DFT results

formula, theory, calculated gap of one spin [eV]
orthorhombic EuNiO₃ perovskite, HSE06, 4.07